First-principles data

Compound, Symmetry, System, Functional, Remark, Result
Sc2S3, P-1, "F on S's site, site 2i at 0.35 0.22 0.38, in the growth that favours it most", r²SCAN with HSE06 band edges, -, defect formation energy at the valence band maximum (q = +1) -0.85 eV; defect formation energy at the valence band maximum (q = 0) 1.34 eV
chalcopyrite GaInP2, -, "vacant Ga site, in the growth that favours it most", r²SCAN with HSE06 band edges, -, defect formation energy at the valence band maximum (q = +3) 1.23 eV; defect formation energy at the valence band maximum (q = +2) 1.86 eV; defect formation energy at the valence band maximum (q = +1) 1.65 eV; defect formation energy at the valence band maximum (q = 0) 2.96 eV; defect formation energy at the valence band maximum (q = -2) 5.00 eV; defect formation energy at the valence band maximum (q = -3) 6.27 eV
rhombohedral Bi2Te3, R-3m, "Te vacancy, site 6c at 0 0 0.21, in the growth that favours it most", r²SCAN+rVV10 with HSE06 band edges, further charges may be stable, defect formation energy at the valence band maximum (q = +2) 0.31 eV; defect formation energy at the valence band maximum (q = +1) 0.85 eV; defect formation energy at the valence band maximum (q = 0) 1.21 eV
CdCu2S2Se2Sn, "Fmm2, #42", "vacant Cd site, in the growth that favours it most", r²SCAN with HSE06 band edges, -, defect formation energy at the valence band maximum (q = 0) 1.87 eV; defect formation energy at the valence band maximum (q = -1) 1.96 eV; defect formation energy at the valence band maximum (q = -2) 2.16 eV
CaGeO5Si, "C2/c, #15", "vacant O site, site 8f at 0.19 0.43 0.91, in the growth that favours it most", r²SCAN with HSE06 band edges, -, defect formation energy at the valence band maximum (q = +2) -4.33 eV; defect formation energy at the valence band maximum (q = +1) -0.17 eV; defect formation energy at the valence band maximum (q = 0) 2.98 eV; defect formation energy at the valence band maximum (q = -1) 8.30 eV; defect formation energy at the valence band maximum (q = -2) 13.79 eV
KPt2S3, "R-3m, #166", "substitutional Br impurity at the S site, in the growth that favours it most", r²SCAN with HSE06 band edges, -, defect formation energy at the valence band maximum (q = +1) 1.14 eV; defect formation energy at the valence band maximum (q = 0) 2.34 eV; defect formation energy at the valence band maximum (q = -1) 4.17 eV
Mg3O4Zn, "Pmmm, #47", "vacant Mg site, site 1a at 0 0 0, in the growth that favours it most", r²SCAN with HSE06 band edges, further charges may be stable, defect formation energy at the valence band maximum (q = +2) 4.28 eV; defect formation energy at the valence band maximum (q = -1) 4.51 eV; defect formation energy at the valence band maximum (q = -2) 5.53 eV
yavapaiite-type BaGe(PO4)2, C2/m, "Sb on Ge's site, in the growth that favours it most", r²SCAN with HSE06 band edges, -, defect formation energy at the valence band maximum (q = +1) -2.84 eV; defect formation energy at the valence band maximum (q = 0) 1.35 eV; defect formation energy at the valence band maximum (q = -1) 4.85 eV